an interstitial O atom near the interface of a HfO2 layer on Si(001) (7.1 Å into the amorphous HfO2 from interface 2, the lower (001) face of Si against HfO2, bonded to 2 Hf + 1 O at charge 0, bonded to 3 Hf at charge -2) was studied in HSE06 (remark: one site in one model; shallow levels aren't counted; includes a wider rearrangement of the stack; its depth differs with its charge), where its charge state stable for all Fermi levels in the Si band gap equals -2 e. A Ga atom (bonded to 4 O; to 5 O without the defect; 2.50 Å from the defect) at interstitial H (charge +1; as a hydroxyl; nearest metals Ga at 2.5 Å, Ga at 2.5 Å, In at 2.8 Å, In at 2.8 Å and Ga at 3.2 Å) in glassy InGaZnO4 was studied in LAK on r2SCAN geometries (remark: such values missed their lab check; a learned potential made the glass; includes a lasting rearrangement of the glass), where its ⁷¹Ga quadrupolar coupling constant C_Q equals -14.8 MHz. Within HSE06, the Ge_Al-N_O complex in alpha-aluminum(III) oxide in R-3c, #167 (in its lowest form at each charge) (remark: not checked against measurements) is found to have a minimum principal component of the elastic dipole tensor for q = 0 (positive = expansive) of 4.4 eV, an intermediate principal elastic dipole component, charge 0 (sign convention: positive = expansive) of 5.1 eV and an elastic dipole tensor, max. principal value (q = 0, > 0 for expansion) of 6.6 eV. calcium-doped ZrO2 in the polar Pca2_1 phase, Ca on 6.25% of cation sites with compensating V_O on 3.12% of O sites (clamped to the polar phase's (001) plane at +2% biaxial strain, in its own lowest orientation, one quasi-random Zr30Ca2O62 cell) was studied in r2SCAN (remark: not checked against measurements), where its smallest of the three pseudocubic lattice parameters equals 5.044 Å, its intermediate pseudocubic lattice parameter equals 5.203 Å and its longest pseudocubic axis equals 5.344 Å. Within transition-state theory on r2SCAN+rVV10, the reaction Si2Cl6 → SiCl3* + SiCl3* (dissociative adsorption; SiCl3 = trichlorosilyl) on anatase TiO2(101), bare (1.16 nm² cell) (remark: this method missed its lab check on barriers) is found to have a log_10 k(300 °C) for barrier crossing by the adsorbed reactant (k in s⁻¹) of 2.1 and a log_10 k(400 °C) for barrier crossing by the adsorbed reactant (k in s⁻¹) of 3.7. Within r2SCAN, an O atom (bonded to 4 In and 1 Zn; 3.16 Å from the defect) at an O vacancy holding two H (charge +2; as one H on metal and a hydroxyl; the missing O was bonded to 2 In and 2 Zn; nearest metals In at 1.9 Å, Zn at 2.1 Å, Zn at 2.2 Å, In at 2.6 Å and Zn at 3.7 Å) in a-In–Ga–Zn–O with cation ratio In:Ga:Zn = 5:1:3 (remark: such values missed their lab check; a learned potential made the glass) is found to have an oxygen-17 quadrupolar coupling C_Q of -2.13 MHz and an electric field gradient asymmetry parameter of 0.59. A Si atom (in Cl3Si; bonded to 3 Cl, and to O of the surface) of the adsorbed product of the step Si2Cl6 → SiCl3* + SiCl3* (SiCl3 = trichlorosilyl) on clean MgO(100) (coverage 0.71 per nm²) was studied in PBEsol ΔSCF on r2SCAN+rVV10 geometries (remark: its lab check passed, but had no case like this; the product may have lower forms), where its binding energy Eb of the silicon 2p3/2 level with respect to the vacuum level of the surface without adsorbates (calibrated to one measured line) equals 107.99 eV. Within r2SCAN, an O atom (bonded to 3 In and 1 Ga; 3.29 Å from the defect) at an O vacancy (charge 0; the missing O was bonded to 3 In; nearest metals In at 1.6 Å, In at 2.2 Å, In at 2.6 Å, In at 2.8 Å and Ga at 3.0 Å) in amorphous In-Ga oxide (In:Ga = 3:1) (remark: such values missed their lab check; a learned potential made the glass) is found to have an oxygen-17 quadrupolar coupling C_Q of -1.53 MHz and an electric field gradient asymmetry parameter of 0.43. The reaction N-Zr(NH2)(NMe2)2* + NH3 → N-Zr(NH2)2(NMe2)* + HNMe2 (co-reactant's ligand exchange; following N-H* + Zr(NMe2)4 → N-Zr(NMe2)3* + HNMe2 and then N-Zr(NMe2)3* + NH3 → N-Zr(NH2)(NMe2)2* + HNMe2; the grafted Zr is bonded to one NH and one NH2 of the surface) on β-Si3N4(0001) with respective NH2 and NH surface densities of 6.0 and 6.0 nm⁻² (1.50 nm² cell) was studied in HSE06-D3(BJ)//r2SCAN+rVV10 with a CCSD(T) cluster correction (remark: not checked against measurements), where its ΔE_rxn (separated reactants → separated products) equals 0.46 eV, its ΔE_rxn from separated reactants to products still adsorbed on the surface equals -0.43 eV and its energy required to desorb the gaseous product equals 0.89 eV. Within optB88-vdW on rev-vdW-DF2 geometries, an ordered monolayer of the carboxylic acid C11H5F17O2 (R-COOH → RCOO* + H*, R = 1H,1H,2H,2H-perfluorodecyl, H* on a surface anion) on bare hexagonal La2O3(0001) (remark: not checked against measurements; a small difference, which magnifies errors; at one density or more, includes a rearrangement of the surface) is found to have an incremental reaction energy per added molecule (2.49 → 2.99 nm⁻², negative if exothermic) of -2.7 eV and an incremental reaction energy per added molecule (2.99 → 3.74 nm⁻², negative if exothermic) of -3.9 eV. SiH(SiH3)2-H + OH⁻ + N(CH3)4⁺ (aq), Si-H bond cleavage (Si cluster) (3 further explicit waters, etchant at 1 mol/L, its parts already together, associative path) was studied in ωB97M-V/SMD//B3LYP-D4 (remark: this method missed its lab check; rough, as its top isn't a saddle), where its log10 of the Eyring rate constant per bond (s⁻¹) at 25 °C and 1 M preassociated etchant equals 1.2. Within r2SCAN, F_N near the SiO2/GaN heterointerface on the polar faces (3.2 Å into the GaN from interface 1, the Ga face, (0001), of GaN against SiO2) (remark: one site in one model; shallow levels aren't counted) is found to have a stable defect charge at EF − EV = 0, with EV that of GaN of 2 e and a q(EF = E_CBM), GaN of 0.00 e. Within HSE06 ΔSCF on r2SCAN geometries, Tc on Ga's site in zinc-blende GaAs (charge 0, atom: As with 1 Tc at 2.39 Å and 3 Ga at 2.47 Å, 2.4 Å from the defect) (remark: such values missed their lab check; one k-point can split like atoms by about 0.3 eV) is found to have an As 3d core-electron binding energy shift (ΔCEBE) relative to the pristine lattice of -0.13 eV. Within HSE06 on r2SCAN geometries, an O atom (neighbours Ga at 1.85 Å (which has 5 O), Ga at 1.87 Å (5 O), Ga at 1.88 Å (3 O); 5.05 Å from the defect) at an O vacancy holding one H (charge 0; as H on metal; the missing O was bonded to 3 Ga; nearest metals Ga at 2.1 Å, Ga at 2.3 Å, Ga at 2.5 Å, Ga at 3.2 Å and In at 3.4 Å) in In-Ga-O in the amorphous phase (In:Ga at. ratio 1:5) (remark: not checked against measurements; a learned potential made the glass; this form is never the stable one in HSE06) is found to have a ¹⁷O Fermi contact term of -28.0 MHz, a ¹⁷O hyperfine tensor eigenvalue closest to zero of -17.2 MHz, a ¹⁷O hyperfine tensor eigenvalue of second-largest magnitude of -17.4 MHz and a principal ¹⁷O hyperfine coupling constant of largest magnitude of -49.6 MHz. A surface Hf atom (bonded to 4 O and 2 F, and to N of the adsorbate; 1.1 Å below the adsorbate-free surface's top heavy atom) beside intact adsorbed N2 on monoclinic HfO2 with a fluorinated (001) face carrying bridging fluorine at an areal density of 7.6 nm⁻² (coverage 0.95 per nm²) was studied in r2SCAN ΔSCF on r2SCAN+rVV10 geometries (remark: its lab check passed, but had no case like this; one of several forms of this termination; the surface is metastable, as it has a lower form; its calibration, in a metal, may not carry over; less sure for a transition metal in a compound), where its binding energy Eb of the hafnium 4f7/2 level with respect to the vacuum level of the surface without adsorbates (calibrated to one measured line) equals 22.78 eV. Within transition-state theory with Eckart tunneling on ωB97M-V//ωB97X-D3(BJ), the gas-phase protolysis W(OH)Cl4 + H2O → W(OH)2Cl3 + HCl (remark: this method missed its lab check on rates; strong spin-orbit coupling is left out) is found to have a log10 of the ratio of reaction rate to collision rate at 100 °C in the high-pressure limit of -4.8, a log10 of the ratio of reaction rate to collision rate at 200 °C in the high-pressure limit of -4.8, a log10 of the ratio of reaction rate to collision rate at 300 °C in the high-pressure limit of -4.7 and a log10 of the ratio of reaction rate to collision rate at 400 °C in the high-pressure limit of -4.7.